At the DFT-PBEsol level, a Sn_Al center (4-fold site) in Al₂Ag₂Sr in Cmme, no. 67 (1/12 substitution) shows a density of states within about 0.4 eV of the Fermi level of 0.475 states/eV per atom.
At the TM level, AlNiRhMn in F4̄3m, no. 216 shows a density of states within about 0.2 eV of the Fermi level of 0.500 states/eV per atom, a mean Fermi velocity of 4.473 10⁵ m/s, a spin polarisation near the Fermi level of -11.51 % and a largest spin moment on one atom of 3.532 μB.
At the optPBE-vdW level, CaCu8As4 in I4/m shows a calculated band gap of 0.00 eV.
At the DFT-r2SCAN level, the (101̄0) Al₆ZrSc₂ surface in P6/mmm, no. 191 (13.3 Å thick film) shows a surface energy of 1.35 J/m².
At the DFT-PBEsol level, a neutral Ga-on-Mn antisite in Mn3GaVSe8 in R3m (26-atom cell) (remark: doubtful) shows a density of states within about 0.4 eV of the Fermi level of 0.399 states/eV per atom, a spin polarisation near the Fermi level of -35.63 %, a net spin moment of the cell of 8.697 μB and a largest spin moment on one atom of 2.154 μB.
According to MVS, a neutral Vac_Pd center (next to 12 Pd) in Pd₇Rh in Fm3̄m, no. 225 (32 atoms per supercell) has a density of states within about 0.4 eV of the Fermi level of 1.715 states/eV per atom.
At the PET-OMAD-S (machine-learned potential) level, a neutral Sn vacancy in BaMg6Sn2 in P4/mmm (36-atom cell, from the pure elements) shows a formation energy of 1.38 eV.
According to MACE-MPA-0 (machine-learned potential), the (112̄0) Cu₂NaKTe₂ surface in P3̄m1, no. 164 (4.4 Å thick film) has a surface energy of 0.35 J/m².
At the DFT-HSE06 level, a Ga_Sn center (site 3 of 3) in Sn₅SrTe₆ in C2/m, no. 12 (1/15 substitution) shows a calculated widest gap near the Fermi level of 0.713 eV and a calculated gap between filled and empty levels of 0.000 eV.
At the DFT-PBEsol level, a (101) film of Ca4PtAu (about 12 Å thick ({111} on the underlying cubic axes), with Y for the outermost Ca) shows a density of states within about 0.2 eV of the Fermi level of 0.929 states/eV per atom.
According to DFT-PBEsol, Al₄AgCo₃ in Im3̄m, no. 229 has a lattice constant a of 5.835 Å, a density of 6.564 g/cm³, a mean distance to the nearest neighbour of 2.527 Å and a mean distance from Ag to its 8 nearest neighbours of 2.527 Å.
At the EAM (force field) level, the (100) Ni₂PdCo surface in I4̄m2, no. 119 (7.1 Å thick film) shows a surface energy of 1.78 J/m².
According to BEEF-vdW, Ru2Rh3Pt2 in C2/m has a formation energy of 0.01 eV per atom.
According to DFT-PBEsol, the (100) GaRh₃ surface in Pmmn, no. 59 (4.4 Å thick film) (remark: doubtful) has a density of states within about 0.2 eV of the Fermi level of 1.165 states/eV per atom.
At the r2SCAN+SOC level, the (010) Pt₂B surface in Pnnm, no. 58 (13.9 Å thick film) (remark: doubtful) shows a density of states within about 0.2 eV of the Fermi level of 0.302 states/eV per atom.
According to DFT-r2SCAN, a neutral Va_C center (site 1 of 2) in Al₂V₅C₃ in R3̄m, no. 166 (40 atoms per supercell) has a mean outward shift of the defect site's first shell of neighbours of -0.004 Å and a largest shift of a host atom of 0.019 Å.
According to GW (G0W0 from r2SCAN), MgZnS2 in Pna21 has a calculated widest gap near the Fermi level of 4.519 eV and a calculated gap between filled and empty levels of 4.519 eV.
According to DFT-r2SCAN, the (001) SnIn₄Mg₄ surface in I4/mmm, no. 139 (4.4 Å thick film) has a surface energy of 0.57 J/m².
At the DFT-HSE06 level, a Fe_Cu center (next to 3 In and 6 Y) in InCuY in P31m, no. 157 (1/9 substitution) shows a density of states within about 0.4 eV of the Fermi level of 0.379 states/eV per atom, a spin polarisation near the Fermi level of -0.88 %, a net spin moment of the cell of 2.057 μB and a largest spin moment on one atom of 2.919 μB.
According to SevenNet-l3i5 (machine-learned potential), Pt₄Ca₄Si₃Ge in R3, no. 146 has a bulk modulus of 78 GPa.
At the DFT-HSE06 level, the (010) CoBaO₃ surface in Cmcm, no. 63 (9.6 Å thick film) shows a largest spin moment on one atom of 2.169 μB.
At the r2SCAN-L level, Pd substituting for Ti in NiAs-type TiSe in P63/mmc (1 in 18) shows a density of states within about 0.4 eV of the Fermi level of 0.783 states/eV per atom.
According to DFT-HSE06, a neutral O vacancy (2-fold site) in BaO8Cl2 in Fddd (44-atom cell, from the pure elements) (remark: doubtful: it includes the strain energy of another functional's geometry) has a formation energy of 0.21 eV.
According to DFT-PBEsol, an Ag_Mn center (next to 1 Fe, 1 Mn, 8 Ni and 2 Pt) in Ni₈Pt₃Fe₃Mn₂ in Pm, no. 6 (1/4 substitution) has a substitution energy of 0.85 eV.